AlN(10-10), with one NH2 on each top Al and one H on each top N, C atom (in C4H13N2Si; bonded to 3 H and N; one of 4 alike) of the adsorbed product of the step N-H* + SiH(NMe2)3 → N-SiH(NMe2)2* + HNMe2, coverage 1.08 per nm²; PBEsol ΔSCF on r2SCAN+rVV10 geometries (remark: not checked against measurements; the product may have lower forms); chemical shift ΔE<sub>b</sub> of the C 1s core level relative to C with 3 H and one N as bonded neighbours in an isolated HSi(NMe2)3 molecule: -1.05 eV
trimethylsilylated α-cristobalite SiO<sub>2</sub>(101) (2.4 OSiMe3/nm², 2.4 OH/nm²), C atom (in a molecule with no bond to the surface; bonded to 3 H and N; one of 4 alike) of intact adsorbed Hf(NEtMe)4, coverage 0.61 × 10¹⁴ cm⁻²; HSE06 ΔSCF on r2SCAN+rVV10 geometries (remark: not checked against measurements; one of several forms of this termination); C 1s core-level shift (CLS) vs. C bonded to 3 H and N in gas-phase TEMAH, averaged over 4 such atoms: -0.86 eV
clean β-Ga<sub>2</sub>O<sub>3</sub>(010) slab, C atom (bonded to 3 H and Si; one of 3 alike) of intact adsorbed SiMe3Cl, coverage 0.73 × 10¹⁴ cm⁻²; PBEsol ΔSCF on r2SCAN+rVV10 geometries (remark: not checked against measurements; the surface is metastable, as it has a lower form; at best metastable, as a reacted form is lower); C 1s CLS (ref.: C bonded to 3 H and 1 Si in gas-phase TMSCl): 0.64 eV
fluorinated (111) surface of cubic bixbyite In<sub>2</sub>O<sub>3</sub> with 3.4 bridging F atoms per nm², C atom (in C5H7O2; bonded to H and 2 C) of reacted acetylacetone (enol) (split into C5H7O2 (on In) and H (on O)), coverage 0.56 × 10¹⁴ cm⁻²; HSE06 ΔSCF on r2SCAN+rVV10 geometries (remark: not checked against measurements; other products may be lower); ΔE<sub>B</sub>(C 1s) relative to gas-phase acacH (C bonded to H and 2 C): -0.61 eV
clean (10-10) surface of wurtzite ZnO, C atom (in C4H10AlO; bonded to 3 H and C; one of 2 alike) of the adsorbed product of the step AlMe2(OiPr) → AlMe(OiPr)* + Me*, coverage 0.75 × 10¹⁴ cm⁻²; r2SCAN ΔSCF on r2SCAN+rVV10 geometries (remark: not checked against measurements; the product may have lower forms); carbon 1s core-electron binding energy shift (ΔCEBE) relative to C bonded to 3 H and one C in gaseous (CH3)2AlOCH(CH3)2: -0.53 eV; initial-state part of the C 1s shift (relative to C bonded to 3 H and C in gaseous AlMe2(OiPr)): 0.57 eV; final-state part of the C 1s core-level shift relative to C bonded to 3 H and C in gas-phase AlMe2(OiPr): -1.10 eV
O-precovered Ru(0001) (0.25 ML, hcp sites, 2×2), C atom (bonded to H, 2 C and Mo; one of 2 alike) of intact adsorbed Mo(C6H6)2, coverage 0.99 × 10¹⁴ cm⁻²; r2SCAN ΔSCF on r2SCAN+rVV10 geometries (remark: not checked against measurements; partly dissociated, with a bond stretched by over 18%; at best metastable, as a reacted form is lower; a bond of the surface opens); core-level C 1s binding-energy shift (relative to C bonded to H, 2 C and Mo in gaseous Mo(C6H6)2, after adding the adsorbate-free surface's work function): -0.85 eV; initial-state part of the C 1s shift (relative to C bonded to H, 2 C and Mo in gaseous Mo(C6H6)2, after adding the adsorbate-free surface's work function): 1.49 eV; final-state (screening) part of the C 1s shift (relative to C bonded to H, 2 C and Mo in gaseous Mo(C6H6)2, after adding the adsorbate-free surface's work function): -2.34 eV
gaseous ethylmethylamine (HNEtMe), C atom (bonded to 3 H and C), one molecule in free space; all-electron r2SCAN ΔSCF on r2SCAN+rVV10 geometries; C 1s BE shift from C with 4 bonded H neighbors in CH<sub>4</sub> vapor: -0.25 eV
bare α-Al2O3(0001), C atom (in C5HF6O2; bonded to 3 F and C; one of 2 alike) of reacted hexafluoroacetylacetone (enol) (split into C5HF6O2 (on Al) and H (on O)), coverage 0.73 per nm²; HSE06 ΔSCF on r2SCAN+rVV10 geometries (remark: not checked against measurements; other products may be lower; less sure, as electrons probably drifted into a level that the hole pulls down); C 1s BE shift relative to the free Hhfac molecule (C bonded to 3 F and C), 2-atom average: -0.88 eV